rev-vdW-DF2 gives MoO2Br2 adsorbed on Mo(110) precovered with 7.1 CH3 per nm² (1.12 nm² cell) a net atoms-in-molecules (AIM) charge of the adsorbate of -2.14 e, a change in work function due to adsorption of 1.04 eV and a highest harmonic vibrational frequency of the adsorbate of 467 cm-1.

DLPNO-CCSD(T)/CBS//B3LYP-D4 plus ωB97M-V/SMD solvation with no outer waters and a literature proton hydration energy gives H⁺ release from aqueous [Au(H2O)2]⁺ to form dissolved [Au(OH)(H2O)] (remark: the same calculation in ωB97M-V/SMD missed its lab check; the method's mean absolute error on like measurements is 4.4 log units) a dissociation constant (pKa, 25 °C) of 1.5.

ωB97M-V//r2SCAN+rVV10 predicts that the reaction aniline → NHPh* + H* (by N-H scission, opening one of the surface's Si-O bonds) on alpha-cristobalite SiO2(101) with 4.9 surface hydroxyls per nm² present as single silanols (1.63 nm² supercell) (remark: not checked against measurements) has an energy change of reaction from isolated reactants to adsorbed products of 0.71 eV.

DFT-HSE06 gives Bi at the Al position in alpha-Al2O3 (R-3c) (most stable geometry for each charge state) (remark: not checked against measurements) a relaxation volume ΔV_rel of the +1 charge state, Fermi energy at the valence band edge of 14.7 Å³ and a relaxation volume (charge state +1, electron reservoir at the CBM) of 22.9 Å³.

r2SCAN+rVV10//rev-vdW-DF2 predicts that a MeC(NMe)2 adsorbate layer on Ru(10-11) (1.59 nm² cell, Me-amd: N,N'-dimethylacetamidinate) (remark: not checked against measurements; at best metastable in rev-vdW-DF2; a forced packing, past saturation) has an average formation energy ΔE_form per adsorbed species at 5.0 adsorbates/nm², with gaseous CH4, NH3 and H2 as references of 4.63 eV.

DFT-r2SCAN predicts that C at the O position paired with Si at the Hf position in monoclinic HfO2 (charge -2, at a 4-fold site of O, C1 symmetry, local vibrational mode: the highest of 2, mainly a stretch of O-Si) (remark: its lab check passed, but had no case like this) has a change in harmonic wavenumber when the defect's silicon-28 atom is replaced by silicon-30 of -4.1 cm-1 and a ¹⁶O → ¹⁸O isotope shift of the harmonic frequency for an O atom 1.67 Å from the defect Si atom of -37.1 cm-1.

ωB97M-V/SMD//B3LYP-D4 with 12 explicit outer waters and a learned potential's vibrations gives the aqueous conversion of [TiO(H2O)5]²⁺ (octahedral, singlet) to [Ti(OH)2(H2O)4]²⁺ (octahedral, singlet) (reaction balanced with liquid water) (remark: not checked against measurements; unsure by about 10 kJ/mol) a ΔG⦵ at 25 °C of 2.0 kJ/mol.

ωB97M-V//ωB97X-D3(BJ) predicts that the gas-phase dissociation GaMe2Br⁺ → GaMe2 + Br⁺ (remark: not checked against measurements) has a dissociation energy (T = 0 K) of 6.45 eV.